Computed values

GGA-PBEsol predicts that the alpha-elemental iron(110) surface (9.9 Å film) has a calculated energy gap of 0.00 eV. When bulk Fe (Im-3m) is measured, the band gap is 0 eV (a metal, no gap).
HSE gives Zr3PtCu2Al3 [P-62m] a calculated energy gap of 0.00 eV.
HSE predicts that Sc3ZnAl3Si2 [P-62m] has a calculated energy gap of 0.00 eV.
GGA-PBEsol predicts that Ba2Fe2OSe2F2 [I4/mmm] has a calculated energy gap of 0.00 eV.
HSE gives a (100) slab of ScAu8Ag2 (about 14 Å thick (on the ordered crystal's own axes)) a calculated energy gap of 0.00 eV.
HSE12s predicts that HfMoGe [Pnma] has a calculated energy gap of 0.00 eV.
HSE gives the Zr2AuAg(110) surface [P4/mmm] (6.5 Å film) a calculated energy gap of 0.00 eV.
GGA-PBEsol gives the (001) surface of Sr3Au4Cu2 [C2/m] (8.4 Å film) a calculated energy gap of 0.00 eV.
GGA-PBEsol gives Hf2FeCo4Ni2 [C2] a calculated energy gap of 0.00 eV.
HISS+SOC gives the CdHg2SeTe2(100) surface [Imm2] (9.0 Å film) a calculated energy gap of 1.43 eV.
r²SCAN predicts that Cs2MoOF5 [I4mm] has a calculated energy gap of 1.69 eV.
v2-sregTM predicts that a (11-20) slab of InGaTe (about 8 Å thick) has a calculated energy gap of 0.00 eV.